Q: What does r²SCAN give for tetragonal Al5N4 (I-4m2, No. 119)?
A: The ρ is 3.11 g/cm3, the signed distance to the hull of all other phases (positive above) is 65 meV atom⁻¹, the atomisation energy per atom is 5.51 eV atom⁻¹ and the DOS at EF is 0.04 per eV per atom.

Q: What does r²SCAN+rVV10 give for monoclinic IrV2O7 (C2/c, No. 15)?
A: The ρ is 6.64 g/cm3, the signed distance to the hull of all other phases (positive above) is 17 meV atom⁻¹, the atomisation energy per atom is 5.77 eV atom⁻¹ and the DOS at EF is 0.20 per eV per atom.

Q: What does r²SCAN+rVV10 give for 1T-SnSe2?
A: The ρ is 5.82 g/cm3, the signed distance to the hull of all other phases (positive above) is -67 meV atom⁻¹ and the atomisation energy per atom is 3.40 eV atom⁻¹.
In experiments on it, the density is 6.01 g/cm³ (trigonal) and the cohesive energy is 3.03 eV per atom (heats of formation).

Q: What does r²SCAN+rVV10 give for trigonal NiHfTe4 (P-3m1, No. 164)?
A: The ρ is 7.78 g/cm3, the signed distance to the hull of all other phases (positive above) is 31 meV atom⁻¹, the atomisation energy per atom is 4.18 eV atom⁻¹ and the DOS at EF is 0.34 per eV per atom.

Q: What does r²SCAN+rVV10 give for Hg5GaP2O (P-1)?
A: The ρ is 9.37 g/cm3, the signed distance to the hull of all other phases (positive above) is 74 meV atom⁻¹, the atomisation energy per atom is 2.26 eV atom⁻¹ and the DOS at EF is 0.13 per eV per atom.

Task: estimate the r²SCAN+U result for triclinic VOF (P-1, No. 2).
Answer: ρ 4.40 g/cm3
When VOF (rutile, P42/mnm) is measured, the density is 4.41 g/cm³ (X-ray density, X-ray cell).

Task: estimate the r²SCAN result for tetragonal BeB2O4 (I-4, No. 82).
Answer: ρ 3.25 g/cm3, signed distance to the hull of all other phases (positive above) 62 meV atom⁻¹ and atomisation energy per atom 6.58 eV atom⁻¹

Task: estimate the r²SCAN result for tetragonal W2RhZn (P4mm, No. 99).
Answer: ρ 15.08 g/cm3, signed distance to the hull of all other phases (positive above) 61 meV atom⁻¹, atomisation energy per atom 5.89 eV atom⁻¹ and DOS at EF 0.51 per eV per atom

Task: estimate the r²SCAN result for tetragonal Pd9Pb (P4/mmm, No. 123).
Answer: ρ 12.32 g/cm3, signed distance to the hull of all other phases (positive above) 16 meV atom⁻¹, atomisation energy per atom 4.08 eV atom⁻¹ and DOS at EF 1.08 per eV per atom

Q: What does r²SCAN+rVV10 give for Al(NO3)2F (C2/c)?
A: The ρ is 2.55 g/cm3, the signed distance to the hull of all other phases (positive above) is -12 meV atom⁻¹ and the atomisation energy per atom is 4.37 eV atom⁻¹.

Task: estimate the r²SCAN result for orthorhombic Ta2PtSn3 (Cmmm, No. 65).
Answer: ρ 11.10 g/cm3, signed distance to the hull of all other phases (positive above) 264 meV atom⁻¹, atomisation energy per atom 5.25 eV atom⁻¹ and DOS at EF 0.50 per eV per atom

Q: What does GGA-PBEsol give for Ca6CoPd8Si3 (C2/m)?
A: The ρ is 6.55 g/cm3, the signed distance to the hull of all other phases (positive above) is 34 meV atom⁻¹ and the DOS at EF is 0.34 per eV per atom.